crystal; case; method; remark; result
F-exchanged β-Si3N4(0001) (initially 6.0 OH and 6.0 NH per nm², 4.0 OH per nm² replaced by F); 1.50 nm² cell; HSE06//r2SCAN+rVV10; the starting surface has a lower form; shift of the vacuum level from the unmodified surface, relative to the potential deep in the slab -0.24 eV
the aqueous cleavage of the Zn-O bond of Zn(OH)(H2O)2-OZn(OH)(H2O)2 (a cluster model of an oxide of In, Ga, Zn or Sn, such as IGZO or ITO) by HF with H3O⁺; 3 further explicit waters, etchant at 1 mol/L, its parts already together, a path on which the metal first binds the new group; LC-ωPBE-D3(BJ)/SMD//B3LYP-D4; "this method missed its lab check; the metal has fewer neighbors than in many solids, so may react far more easily than its film; the metal may hold too few waters; ωB97M-V's barriers on metals are below measured ones; forms with a further bridge, which can be much lower, were left out"; "Gibbs free energy barrier at 25 °C (largest rise from the reactants or any preceding minimum) 33.2 kJ/mol; log10 k (Eyring, per bond, k in s⁻¹, 25 °C, 1 M preassociated etchant) 7.0"
EtNH2 adsorbed on hydroxylated monoclinic HfO2(-111), with 2.3 terminal OH and 2.3 bridging OH per nm²; coverage 0.76 per nm², intact; HSE06-D3//r2SCAN+rVV10; not checked against measurements; E_ads (negative for stable adsorption) -1.64 eV
hcp Ru (21-31) twin boundary, Mo segregant; substituting for Ru 2.2 Å from the boundary plane, one solute atom per 0.93 nm²; r2SCAN; this method missed its lab check; impurity segregation energy with respect to the substitutional position in bulk Ru (negative = attractive) -0.20 eV
a-GaZnO (Ga:Zn = 2:1); "Ga atom (bonded to 4 O; 3.52 Å from the defect) at an O vacancy holding one H (charge +1; as H on metal; the missing O was bonded to 2 Ga and 1 Zn; nearest metals Ga at 1.8 Å, Zn at 2.0 Å, Ga at 2.5 Å, Zn at 3.1 Å and Ga at 3.3 Å)"; LAK on r2SCAN geometries; "such values missed their lab check; a learned potential made the glass"; quadrupole interaction constant C_Q of the ⁷¹Ga nucleus 18.6 MHz
trimethyl(pyrrolidino)silane adsorbed on hydroxylated monoclinic ZrO2(-111), with 4.5 bridging OH per nm²; coverage 0.75 per nm², intact; r2SCAN+rVV10; -; "surface deformation energy 0.19 eV; energy cost of distorting the adsorbate from its free geometry to its adsorbed geometry 0.10 eV; E_int between the deformed adsorbate and surface -1.32 eV; E_ads,nl (nonlocal dispersion part of the adsorption energy) -0.56 eV"
a-InZnO (In:Zn = 1:3); "Zn atom (bonded to 4 O; 3.35 Å from the defect) (the lower in coupling of 2 such) at an O vacancy holding one H (charge +1; as H on metal; the missing O was bonded to 4 Zn; nearest metals Zn at 1.7 Å, Zn at 2.0 Å, Zn at 2.4 Å, Zn at 2.6 Å and Zn at 3.4 Å)"; HSE06 on r2SCAN geometries; "such values missed their lab check; a learned potential made the glass; includes a lasting rearrangement of the glass"; ⁶⁷Zn quadrupole coupling constant (C_Q) 12.5 MHz
polar orthorhombic (Pca21) ZrO2 with Ca on 9.38% of the cation sites and compensating vacancies on 4.69% of the O sites; stress-free, one quasi-random Zr29Ca3O61 cell, uniform polarization reversal with oxygen crossing the cation planes, through Pbcm; r2SCAN+rVV10; "the polar phase is strongly distorted; includes an atom's hop to another site"; "transition-state cell volume normalised by the number of cation sites 34.03 Å^3; calculated band gap Eg (at the transition state) 3.9 eV"